Within r2SCAN+rVV10 shifted to the HSE06 gap, SnAs₄Te₇ [#164] is found to have a long-wavelength index of refraction of 7.66, a clamped-ion dielectric permittivity ε(∞) of 58.7, a 589 nm refractive index of 4.98, a double refraction at long wavelengths of 0.602, a birefringence at 589 nm of 1.200 and a photon energy hν at the 1 per micron onset of direct absorption of 0.47 eV.
Within r2SCAN shifted to the HSE06 gap, AlCuTeS [#9] is found to have a long-wavelength index of refraction of 2.64, a clamped-ion dielectric permittivity ε(∞) of 6.98, a 589 nm refractive index of 2.86, a double refraction at long wavelengths of 0.030, a birefringence at 589 nm of 0.027 and a photon energy hν at the 1 per micron onset of direct absorption of 2.73 eV.
Within r2SCAN shifted to the HSE06 gap with spin–orbit coupling, PbKSbBr₆ [#163] is found to have a long-wavelength index of refraction of 2.12, a clamped-ion dielectric permittivity ε(∞) of 4.47, a 589 nm refractive index of 2.26, a double refraction at long wavelengths of 0.035, a birefringence at 589 nm of 0.048 and an Abbe number of 9.7.
RbPSe6 [Pca21] was studied in r2SCAN+rVV10 shifted to the HSE06 gap, where its long-wavelength index of refraction equals 2.65, its clamped-ion dielectric permittivity ε(∞) equals 7.00, its 589 nm refractive index equals 2.99, its double refraction at long wavelengths equals 0.270, its birefringence at 589 nm equals 0.396 and its photon energy hν at the 1 per micron onset of direct absorption equals 2.71 eV.
Within r2SCAN+rVV10 shifted to the HSE06 gap, RbBi [P21/c] is found to have a long-wavelength index of refraction of 3.15, a clamped-ion dielectric permittivity ε(∞) of 9.90, a 589 nm refractive index of 3.40, a double refraction at long wavelengths of 0.623, a birefringence at 589 nm of 0.906 and a photon energy hν at the 1 per micron onset of direct absorption of 0.89 eV.
HgMgLi₂I₆ [#146] was studied in r2SCAN+rVV10 shifted to the HSE06 gap, where its long-wavelength index of refraction equals 2.14, its clamped-ion dielectric permittivity ε(∞) equals 4.58, its 589 nm refractive index equals 2.26, its double refraction at long wavelengths equals 0.209, its birefringence at 589 nm equals 0.277 and its photon energy hν at the 1 per micron onset of direct absorption equals 2.85 eV.
Within r2SCAN+rVV10 shifted to the HSE06 gap, IO₂F [#19] is found to have a long-wavelength index of refraction of 2.07, a clamped-ion dielectric permittivity ε(∞) of 4.28, a 589 nm refractive index of 2.14, a double refraction at long wavelengths of 0.129, a birefringence at 589 nm of 0.144 and an Abbe number of 21.
Ga₂Se₂S [#9] was studied in r2SCAN shifted to the HSE06 gap, where its long-wavelength index of refraction equals 2.50, its clamped-ion dielectric permittivity ε(∞) equals 6.25, its 589 nm refractive index equals 2.70, its double refraction at long wavelengths equals 0.077, its birefringence at 589 nm equals 0.091 and its photon energy hν at the 1 per micron onset of direct absorption equals 2.30 eV.
Within r2SCAN+rVV10 shifted to the HSE06 gap, UBa₂Tl₃S₆ [#12] is found to have a long-wavelength index of refraction of 2.45, a clamped-ion dielectric permittivity ε(∞) of 5.99, a 589 nm refractive index of 2.63, a double refraction at long wavelengths of 0.072, a birefringence at 589 nm of 0.104 and a photon energy hν at the 1 per micron onset of direct absorption of 2.84 eV.
Al₁₀Si₂O₁₉ [#6] was studied in r2SCAN shifted to the HSE06 gap, where its long-wavelength index of refraction equals 1.60, its clamped-ion dielectric permittivity ε(∞) equals 2.55, its 589 nm refractive index equals 1.61, its double refraction at long wavelengths equals 0.015, its birefringence at 589 nm equals 0.015 and its Abbe number equals 77.
ZnSeO₄ [#82] was studied in r2SCAN shifted to the HSE06 gap, where its long-wavelength index of refraction equals 1.62, its clamped-ion dielectric permittivity ε(∞) equals 2.61, its 589 nm refractive index equals 1.64, its double refraction at long wavelengths equals 0.028, its birefringence at 589 nm equals 0.029 and its Abbe number equals 47.
CuAg₄F₆ [#128] was studied in r2SCAN shifted to the HSE06 gap, where its long-wavelength index of refraction equals 1.79, its clamped-ion dielectric permittivity ε(∞) equals 3.20, its 589 nm refractive index equals 1.83, its double refraction at long wavelengths equals 0.006, its birefringence at 589 nm equals 0.013 and its photon energy hν at the 1 per micron onset of direct absorption equals 3.11 eV.
Within r2SCAN shifted to the HSE06 gap, Pd₂CuNaF₈ [#2] is found to have a long-wavelength index of refraction of 2.50, a clamped-ion dielectric permittivity ε(∞) of 6.24, a 589 nm refractive index of 1.73, a double refraction at long wavelengths of 1.147, a birefringence at 589 nm of 0.888 and a photon energy hν at the 1 per micron onset of direct absorption of 1.02 eV.
Within r2SCAN shifted to the HSE06 gap, YRuF6 [R-3] is found to have a long-wavelength index of refraction of 1.54, a clamped-ion dielectric permittivity ε(∞) of 2.37, a 589 nm refractive index of 1.56, a double refraction at long wavelengths of 0.008, a birefringence at 589 nm of 0.013 and an Abbe number of 25.
C₇NClF₄ [#29] was studied in r2SCAN+rVV10 shifted to the HSE06 gap, where its long-wavelength index of refraction equals 1.76, its clamped-ion dielectric permittivity ε(∞) equals 3.11, its 589 nm refractive index equals 1.82, its double refraction at long wavelengths equals 0.136, its birefringence at 589 nm equals 0.152 and its Abbe number equals 18.
Within r2SCAN+rVV10 shifted to the HSE06 gap, CuNi(CN)4 [Cmcm] is found to have a long-wavelength index of refraction of 1.77, a clamped-ion dielectric permittivity ε(∞) of 3.13, a 589 nm refractive index of 1.80, a double refraction at long wavelengths of 0.335, a birefringence at 589 nm of 0.354 and an Abbe number of 34.
Within r2SCAN+rVV10 shifted to the HSE06 gap, Cs2CeCl8 [C2/m] is found to have a long-wavelength index of refraction of 1.75, a clamped-ion dielectric permittivity ε(∞) of 3.06, a 589 nm refractive index of 1.81, a double refraction at long wavelengths of 0.156, a birefringence at 589 nm of 0.180 and an Abbe number of 16.
Li₃B₅O₁₀H₂ [#92] was studied in r2SCAN shifted to the HSE06 gap, where its long-wavelength index of refraction equals 1.56, its clamped-ion dielectric permittivity ε(∞) equals 2.43, its 589 nm refractive index equals 1.57, its double refraction at long wavelengths equals 0.002, its birefringence at 589 nm equals 0.002 and its Abbe number equals 93.
Within r2SCAN+rVV10 shifted to the HSE06 gap, AuYBaTeSe₂ [#63] is found to have a long-wavelength index of refraction of 2.77, a clamped-ion dielectric permittivity ε(∞) of 7.66, a 589 nm refractive index of 3.12, a double refraction at long wavelengths of 0.088, a birefringence at 589 nm of 0.171 and a photon energy hν at the 1 per micron onset of direct absorption of 1.79 eV.
LiSrTeBr [R-3m] was studied in r2SCAN+rVV10 shifted to the HSE06 gap, where its long-wavelength index of refraction equals 2.06, its clamped-ion dielectric permittivity ε(∞) equals 4.24, its 589 nm refractive index equals 2.15, its double refraction at long wavelengths equals 0.018, its birefringence at 589 nm equals 0.024 and its Abbe number equals 16.
Within r2SCAN shifted to the HSE06 gap with spin–orbit coupling, NaAg2Bi3S6 [C2/m] is found to have a long-wavelength index of refraction of 3.67, a clamped-ion dielectric permittivity ε(∞) of 13.5, a 589 nm refractive index of 4.65, a double refraction at long wavelengths of 0.252, a birefringence at 589 nm of 0.347 and a photon energy hν at the 1 per micron onset of direct absorption of 1.53 eV.
Li₆TeS₂ [#139] was studied in r2SCAN shifted to the HSE06 gap, where its long-wavelength index of refraction equals 2.04, its clamped-ion dielectric permittivity ε(∞) equals 4.16, its 589 nm refractive index equals 2.11, its double refraction at long wavelengths equals 0.023, its birefringence at 589 nm equals 0.028 and its Abbe number equals 21.
Within r2SCAN+rVV10 shifted to the HSE06 gap, C₁₇H₁₆ClN₃O₂ [#2] is found to have a long-wavelength index of refraction of 1.94, a clamped-ion dielectric permittivity ε(∞) of 3.76, a 589 nm refractive index of 2.12, a double refraction at long wavelengths of 0.772, a birefringence at 589 nm of 1.116 and a photon energy hν at the 1 per micron onset of direct absorption of 2.86 eV.
YCeH₂Br₄ [#187] was studied in r2SCAN+rVV10 shifted to the HSE06 gap, where its long-wavelength index of refraction equals 1.90, its clamped-ion dielectric permittivity ε(∞) equals 3.61, its 589 nm refractive index equals 1.93, its double refraction at long wavelengths equals 0.068, its birefringence at 589 nm equals 0.077 and its Abbe number equals 42.
La₃TeO₉B [#173] was studied in r2SCAN shifted to the HSE06 gap, where its long-wavelength index of refraction equals 1.89, its clamped-ion dielectric permittivity ε(∞) equals 3.58, its 589 nm refractive index equals 1.92, its double refraction at long wavelengths equals 0.000, its birefringence at 589 nm equals 0.001 and its Abbe number equals 48.
Within r2SCAN shifted to the HSE06 gap with spin–orbit coupling, Al₂TlNaCl₈ [#148] is found to have a long-wavelength index of refraction of 1.72, a clamped-ion dielectric permittivity ε(∞) of 2.97, a 589 nm refractive index of 1.75, a double refraction at long wavelengths of 0.003, a birefringence at 589 nm of 0.004 and an Abbe number of 39.
Within r2SCAN shifted to the HSE06 gap, Tl3Tm2ScS6 [C2/m] is found to have a long-wavelength index of refraction of 2.63, a clamped-ion dielectric permittivity ε(∞) of 6.89, a 589 nm refractive index of 2.83, a double refraction at long wavelengths of 0.107, a birefringence at 589 nm of 0.140 and a photon energy hν at the 1 per micron onset of direct absorption of 3.04 eV.
o'-P2O5 [Pnma] was studied in r2SCAN+rVV10 shifted to the HSE06 gap, where its long-wavelength index of refraction equals 1.63, its clamped-ion dielectric permittivity ε(∞) equals 2.65, its 589 nm refractive index equals 1.64, its double refraction at long wavelengths equals 0.052, its birefringence at 589 nm equals 0.054 and its Abbe number equals 84. In the lab, it shows a refractive index of 1.545 (orthorhombic, form of density 3.0 g/cm3). In the lab, P2O5 (orthorhombic (metastable), Fdd2) shows a size of the birefringence of 0.044.
Within r2SCAN+U shifted to the HSE06 gap, Mn2FeTa6O18 [C2/m] is found to have a long-wavelength index of refraction of 2.25, a clamped-ion dielectric permittivity ε(∞) of 5.04, a 589 nm refractive index of 2.35, a double refraction at long wavelengths of 0.045, a birefringence at 589 nm of 0.033 and a photon energy hν at the 1 per micron onset of direct absorption of 3.03 eV.
Within r2SCAN shifted to the HSE06 gap, InAg₂BSe₄ [#82] is found to have a long-wavelength index of refraction of 2.75, a clamped-ion dielectric permittivity ε(∞) of 7.59, a 589 nm refractive index of 3.12, a double refraction at long wavelengths of 0.025, a birefringence at 589 nm of 0.054 and a photon energy hν at the 1 per micron onset of direct absorption of 1.74 eV.
Within r2SCAN+rVV10 shifted to the HSE06 gap, Ag(C6H4N2)2(NO3) [C2] is found to have a long-wavelength index of refraction of 1.80, a clamped-ion dielectric permittivity ε(∞) of 3.25, a 589 nm refractive index of 1.85, a double refraction at long wavelengths of 0.378, a birefringence at 589 nm of 0.415 and an Abbe number of 24.
Within r2SCAN+U shifted to the HSE06 gap, Fe3P6O20 [C2221] is found to have a long-wavelength index of refraction of 2.17, a clamped-ion dielectric permittivity ε(∞) of 4.71, a double refraction at long wavelengths of 0.895, a birefringence at 589 nm of 1.259, a photon energy hν at the 1 per micron onset of direct absorption of 1.12 eV and a theoretical E_onset − Eg of 0.07 eV.